DFT results

We ran LAK with a full core hole on r2SCAN geometries on an O atom (neighbours Ga at 1.88 Å (which has 4 O), Ga at 2.01 Å (4 O), Zn at 2.07 Å (4 O), In at 2.24 Å (5 O); 2.52 Å from the defect) at an O vacancy (charge +2; the missing O was bonded to 2 Ga and 1 Zn; nearest metals Ga at 1.8 Å, Zn at 1.9 Å, Ga at 2.7 Å, Ga at 2.7 Å and Ga at 3.4 Å) in amorphous In-Ga-Zn oxide (In:Ga:Zn = 2:1:1) (remark: such values missed their lab check; a learned potential made the glass) and found that its O K-edge XAS onset shift vs. the same atom in the defect-free structure is 0.48 eV and its O K-edge XAS spectral centroid relative to that of the same atom in the absence of the defect is -0.44 eV.

We ran r2SCAN with half a core hole on an O atom (neighbours In at 2.13 Å (which has 5 O), In at 2.22 Å (5 O), In at 2.25 Å (5 O), In at 2.31 Å (6 O); 2.76 Å from the defect) at an O vacancy (charge +2; the missing O was bonded to 3 In; nearest metals In at 2.2 Å, In at 2.2 Å, In at 2.8 Å, In at 3.3 Å and In at 3.6 Å) in amorphous indium-zinc oxide (2:1 In:Zn) (remark: such values missed their lab check; a learned potential made the glass; includes a lasting rearrangement of the glass) and found that its O K-edge XAS onset shift vs. the same atom in the defect-free structure is -0.63 eV and its O K-edge XAS spectral centroid relative to that of the same atom in the absence of the defect is -0.04 eV.

When an O atom (neighbours Ga at 1.81 Å (which has 4 O), Ga at 1.91 Å (3 O), Zn at 1.94 Å (4 O); 3.16 Å from the defect) at an O vacancy (charge 0; the missing O was bonded to 3 Ga; nearest metals Ga at 1.6 Å, Ga at 1.6 Å, Ga at 2.9 Å, Zn at 3.7 Å and Ga at 3.7 Å) in amorphous Ga-Zn oxide (Ga:Zn = 5:1) is calculated with r2SCAN with half a core hole (remark: such values missed their lab check; a learned potential made the glass), the O K-edge XAS onset shift vs. the same atom in the defect-free structure is -0.58 eV and the O K-edge XAS spectral centroid relative to that of the same atom in the absence of the defect is -0.14 eV.

We ran r2SCAN with a full core hole on an O atom (neighbours Ga at 1.85 Å (which has 4 O), Zn at 2.06 Å (5 O), In at 2.18 Å (5 O); 1.74 Å from the defect) at an O vacancy (charge +2; the missing O was bonded to 2 In and 2 Zn; nearest metals In at 2.0 Å, Zn at 2.5 Å, In at 2.6 Å, Zn at 3.1 Å and Zn at 3.3 Å) in amorphous InGaZnO4 of low density (5.53 g/cm³) (remark: such values missed their lab check; a learned potential made the glass; includes a lasting rearrangement of the glass) and found that its O K-edge XAS onset shift vs. the same atom in the defect-free structure is -0.57 eV and its O K-edge XAS spectral centroid relative to that of the same atom in the absence of the defect is -0.29 eV.

When an O atom (neighbours Zn at 1.97 Å (which has 4 O), Zn at 1.97 Å (4 O), Zn at 1.98 Å (4 O), Zn at 2.25 Å (4 O); 2.31 Å from the defect) at an O vacancy (charge 0; the missing O was bonded to 4 Zn; nearest metals Zn at 1.7 Å, Zn at 1.8 Å, Zn at 2.0 Å, Zn at 3.1 Å and Zn at 3.3 Å) in amorphous gallium-zinc oxide (1:2 Ga:Zn) is calculated with r2SCAN with a full core hole (remark: such values missed their lab check; a learned potential made the glass), the O K-edge XAS onset shift vs. the same atom in the defect-free structure is -0.06 eV and the O K-edge XAS spectral centroid relative to that of the same atom in the absence of the defect is -0.13 eV.

We ran r2SCAN with half a core hole on an O atom (neighbours Ga at 1.86 Å (which has 4 O), Ga at 1.88 Å (4 O), In at 2.10 Å (6 O); 2.23 Å from the defect) at an O vacancy (charge 0; the missing O was bonded to 3 In and 1 Ga; nearest metals In at 1.7 Å, Ga at 2.1 Å, In at 2.3 Å, In at 2.4 Å and Ga at 3.0 Å) in amorphous indium-gallium oxide (1:2 In:Ga) (remark: such values missed their lab check; a learned potential made the glass) and found that its O K-edge XAS onset shift vs. the same atom in the defect-free structure is -0.54 eV and its O K-edge XAS spectral centroid relative to that of the same atom in the absence of the defect is -0.12 eV.

We ran r2SCAN with half a core hole on an O atom (neighbours Ga at 1.92 Å (which has 6 O), In at 2.03 Å (4 O), In at 2.20 Å (6 O); 3.03 Å from the defect) at an O vacancy (charge 0; the missing O was bonded to 1 In and 2 Ga; nearest metals In at 1.3 Å, Ga at 1.6 Å, In at 3.5 Å, Ga at 3.5 Å and Ga at 3.5 Å) in amorphous In-Ga oxide (In:Ga = 1:1) (remark: such values missed their lab check; a learned potential made the glass; includes a lasting rearrangement of the glass) and found that its O K-edge XAS onset shift vs. the same atom in the defect-free structure is -1.07 eV and its O K-edge XAS spectral centroid relative to that of the same atom in the absence of the defect is -0.03 eV.

We ran LAK with a full core hole on r2SCAN geometries on an O atom (of a hydroxyl; neighbours Zn at 2.04 Å (which has 4 O), In at 2.25 Å (6 O), In at 2.37 Å (6 O); H at 0.969 Å; 0.97 Å from the defect) at interstitial H (charge +1; as a hydroxyl; nearest metals Zn at 2.3 Å, Zn at 2.3 Å, In at 2.5 Å, In at 2.6 Å and In at 2.7 Å) in amorphous In-Zn oxide (In:Zn = 5:1) (remark: such values missed their lab check; a learned potential made the glass) and found that its O K-edge XAS onset shift vs. the same atom in the defect-free structure is 1.82 eV and its O K-edge XAS spectral centroid relative to that of the same atom in the absence of the defect is 0.89 eV.

We ran r2SCAN with half a core hole on an O atom (of a hydroxyl; neighbours Zn at 1.92 Å (which has 4 O), Zn at 1.95 Å (4 O); H at 0.991 Å; 0.99 Å from the defect) at interstitial H (charge +1; as a hydroxyl; nearest metals Zn at 2.5 Å, Zn at 2.5 Å, Zn at 2.6 Å, Zn at 2.8 Å and Zn at 2.9 Å) in amorphous gallium-zinc oxide (1:5 Ga:Zn) (remark: such values missed their lab check; a learned potential made the glass; includes a lasting rearrangement of the glass) and found that its O K-edge XAS onset shift vs. the same atom in the defect-free structure is 1.73 eV and its O K-edge XAS spectral centroid relative to that of the same atom in the absence of the defect is 1.27 eV.

We ran LAK with a full core hole on r2SCAN geometries on an O atom (of a hydroxyl; neighbours Ga at 1.86 Å (which has 4 O), Ga at 1.95 Å (5 O); H at 1.009 Å; 1.01 Å from the defect) at interstitial H (charge +1; as a hydroxyl; nearest metals Ga at 2.4 Å, Ga at 2.4 Å, Ga at 2.6 Å, Ga at 2.7 Å and Ga at 3.4 Å) in amorphous Ga2O3 (remark: such values missed their lab check; a learned potential made the glass) and found that its O K-edge XAS onset shift vs. the same atom in the defect-free structure is 2.92 eV and its O K-edge XAS spectral centroid relative to that of the same atom in the absence of the defect is 1.32 eV.

We ran r2SCAN with a full core hole on an O atom (neighbours In at 2.12 Å (which has 6 O), In at 2.15 Å (4 O), In at 2.22 Å (6 O), In at 2.33 Å (5 O); 2.38 Å from the defect) at an O vacancy (charge 0; the missing O was bonded to 4 In; nearest metals In at 1.6 Å, In at 1.9 Å, In at 2.0 Å, In at 2.7 Å and In at 3.6 Å) in amorphous In-Ga-Zn oxide (In:Ga:Zn = 4:1:1) (remark: such values missed their lab check; a learned potential made the glass) and found that its O K-edge XAS onset shift vs. the same atom in the defect-free structure is -0.62 eV and its O K-edge XAS spectral centroid relative to that of the same atom in the absence of the defect is -0.33 eV.

When an O atom (of a hydroxyl; neighbours Ga at 1.97 Å (which has 5 O), In at 2.15 Å (6 O), Zn at 2.21 Å (5 O); H at 0.997 Å; 1.0 Å from the defect) at interstitial H (charge +1; as a hydroxyl; nearest metals Zn at 2.5 Å, Ga at 2.6 Å, In at 2.6 Å, Ga at 2.8 Å and Ga at 2.8 Å) in amorphous InGaZnO_x (In/Ga/Zn molar ratio 1/4/1) is calculated with r2SCAN with half a core hole (remark: such values missed their lab check; a learned potential made the glass; includes a lasting rearrangement of the glass), the O K-edge XAS onset shift vs. the same atom in the defect-free structure is 1.35 eV and the O K-edge XAS spectral centroid relative to that of the same atom in the absence of the defect is 1.28 eV.

When an O atom (neighbours Zn at 1.88 Å (which has 3 O), In at 2.18 Å (5 O), In at 2.29 Å (6 O), In at 2.36 Å (6 O); 2.85 Å from the defect) at an O vacancy (charge +2; the missing O was bonded to 2 In and 1 Zn; nearest metals In at 2.4 Å, Zn at 2.5 Å, In at 2.6 Å, In at 3.3 Å and In at 3.6 Å) in amorphous InGaZnO_x (In/Ga/Zn molar ratio 10/1/1) is calculated with r2SCAN with a full core hole (remark: such values missed their lab check; a learned potential made the glass; the structure isn't a minimum in HSE06; includes a lasting rearrangement of the glass), the O K-edge XAS onset shift vs. the same atom in the defect-free structure is -0.66 eV and the O K-edge XAS spectral centroid relative to that of the same atom in the absence of the defect is -0.13 eV.

We ran r2SCAN with a full core hole on an O atom (neighbours Ga at 1.94 Å (which has 4 O), Zn at 1.96 Å (4 O), Zn at 1.97 Å (4 O), Zn at 2.01 Å (3 O); 2.57 Å from the defect) at an O vacancy (charge +2; the missing O was bonded to 4 Zn; nearest metals Zn at 2.4 Å, Zn at 2.8 Å, Zn at 3.0 Å, Zn at 3.1 Å and Ga at 3.6 Å) in amorphous InGaZnO_x (In/Ga/Zn molar ratio 1/3/6) (remark: such values missed their lab check; a learned potential made the glass; includes a lasting rearrangement of the glass) and found that its O K-edge XAS onset shift vs. the same atom in the defect-free structure is 0.04 eV and its O K-edge XAS spectral centroid relative to that of the same atom in the absence of the defect is -0.22 eV.

We ran r2SCAN with a full core hole on an O atom (of a hydroxyl; neighbours Zn at 2.05 Å (which has 4 O), Zn at 2.05 Å (4 O), Ga at 2.19 Å (5 O); H at 0.977 Å; 0.98 Å from the defect) at interstitial H (charge +1; as a hydroxyl; nearest metals Zn at 2.4 Å, Zn at 2.4 Å, Zn at 2.5 Å, Ga at 2.6 Å and Ga at 2.7 Å) in amorphous gallium-zinc oxide (1:1 Ga:Zn) (remark: such values missed their lab check; a learned potential made the glass; includes a lasting rearrangement of the glass) and found that its O K-edge XAS onset shift vs. the same atom in the defect-free structure is 1.36 eV and its O K-edge XAS spectral centroid relative to that of the same atom in the absence of the defect is 0.61 eV.

When an O atom (neighbours Ga at 1.85 Å (which has 4 O), Zn at 1.86 Å (4 O), In at 2.06 Å (5 O); 2.32 Å from the defect) at an O vacancy (charge +2; the missing O was bonded to 1 In, 2 Ga and 1 Zn; nearest metals In at 2.3 Å, Zn at 2.4 Å, Ga at 2.6 Å, Ga at 2.7 Å and Ga at 3.1 Å) in amorphous InGaZnO_x (In/Ga/Zn molar ratio 3/2/1) is calculated with r2SCAN with a full core hole (remark: such values missed their lab check; a learned potential made the glass), the O K-edge XAS onset shift vs. the same atom in the defect-free structure is -0.02 eV and the O K-edge XAS spectral centroid relative to that of the same atom in the absence of the defect is -0.17 eV.